First-principles data

Q: What does r2SCAN give for L21 Co₂FeSi?
A: The B_0 is 227 GPa.